First-principles data

formula  case  theory  remark  result
a-Al2O3 with OH coverage of 7.2 nm⁻²  surface Al atom (bonded to 5 O, and to O of the adsorbate; 2.0 Å below the adsorbate-free surface's top heavy atom) beside intact adsorbed butanal, coverage 0.90 per nm²  r2SCAN ΔSCF on r2SCAN+rVV10 geometries  one small patch, and a learned potential made the glass; the surface is metastable, as it has a lower form; its calibration, in a metal, may not carry over  Al 2p3/2 BE (vs. E_vac of the adsorbate-free surface, one-point calibration to experiment) 79.84 eV
AlN(10-10) with one NH2 on each surface Al atom and one H on each surface N atom  Al atom (in C2H7AlN; bonded to N and C, and to 2 N of the surface) of the adsorbed product of the step N-AlEt2* + NH3 → N-AlEt(NH2)* + C2H6 (earlier: AlEt3 monomer binds at N-H and loses Et as C2H6), coverage 1.08 per nm²  HSE06 ΔSCF on r2SCAN+rVV10 geometries  its lab check passed, but had no case like this; its calibration, in a metal, may not carry over; the product may have lower forms  Al 2p3/2 BE (vs. E_vac of the adsorbate-free surface, one-point calibration to experiment) 77.18 eV
bare TiN(100)  Al atom (bonded to 2 C and Cl, and to N of the surface) of intact adsorbed AlMe2Cl, coverage 0.86 per nm²  PBEsol ΔSCF on r2SCAN+rVV10 geometries  its lab check passed, but had no case like this; its calibration, in a metal, may not carry over  EB(Al 2p3/2) (EF = 0, calibrated to one experimental line) 73.83 eV
pristine Al(111)  surface Al atom (bonded to 9 Al, and to W of the adsorbate; level with the adsorbate-free surface's top heavy atom; Al-Al 2.76 to 2.86 Å, Al-adsorbate W 2.55 Å) beside reacted WF6 (split into F5W (on Al) and F (on Al)), coverage 0.91 per nm²  PBEsol ΔSCF on r2SCAN+rVV10 geometries  its lab check passed, but had no case like this; other products may be lower  EB(Al 2p3/2) (EF = 0, calibrated to one experimental line) 72.27 eV; ΔBE(Al 2p3/2) vs. the substrate peak -0.37 eV
Si(100)-(2×1) with two Cl atoms per dimer, one at each end  Al atom (in CH3AlCl; bonded to C and Cl, and to Cl of the surface) of reacted AlMe2Cl (split into CH3AlCl2 (with Cl from the slab, with no bond to the surface) and CH3 (on Si)), coverage 0.85 per nm²  r2SCAN ΔSCF on r2SCAN+rVV10 geometries  its lab check passed, but had no case like this; its calibration, in a metal, may not carry over; other products may be lower  Al 2p3/2 BE (vs. E_vac of the adsorbate-free surface, one-point calibration to experiment) 80.30 eV
bare (110) face of NiAl  Al atom (bonded to C and 2 Cl, and to Ni of the surface) of intact adsorbed AlMeCl2, coverage 1.08 per nm²  RPBE ΔSCF on r2SCAN+rVV10 geometries  its lab check passed, but had no case like this; its calibration, in a metal, may not carry over  EB(Al 2p3/2) (EF = 0, calibrated to one experimental line) 73.31 eV
β-Si3N4(0001) termination carrying 6.0 NH2 + 6.0 NH per nm²  Al atom (in C2H7AlN; bonded to N and C, and to 3 N of the surface) of the adsorbed product of the step N-AlEt2* + NH3 → N-AlEt(NH2)* + C2H6 (earlier: AlEt3 monomer binds at N-H and loses Et as C2H6), coverage 0.67 per nm²  PBEsol ΔSCF on r2SCAN+rVV10 geometries  its lab check passed, but had no case like this; its calibration, in a metal, may not carry over; the product may have lower forms  Al 2p3/2 BE (vs. E_vac of the adsorbate-free surface, one-point calibration to experiment) 76.82 eV
bare (110) face of RuAl  surface Al atom (bonded to 6 Ru and 4 Al, and to Br of the adsorbate; 0.1 Å below the adsorbate-free surface's top heavy atom; one of 2 alike) beside reacted SiBr4 (split into BrSi (on Ru), 2 × Br (on Al and Ru) and Br (on Ru)), coverage 1.00 per nm²  r2SCAN ΔSCF on r2SCAN+rVV10 geometries  its lab check passed, but had no case like this; its calibration, in a metal, may not carry over; other products may be lower  EB(Al 2p3/2) (EF = 0, calibrated to one experimental line) 72.33 eV
a-SiO2 with OH coverage of 4.1 nm⁻²  Al atom (bonded to O and 2 C, and to O of the surface) of intact adsorbed AlMe2(OiPr), coverage 0.69 per nm²  r2SCAN ΔSCF on r2SCAN+rVV10 geometries  its lab check passed, but had no case like this; one small patch, and a learned potential made the glass; the surface is metastable, as it has a lower form; its calibration, in a metal, may not carry over; at best metastable, as a reacted form is lower  Al 2p3/2 BE (vs. E_vac of the adsorbate-free surface, one-point calibration to experiment) 79.18 eV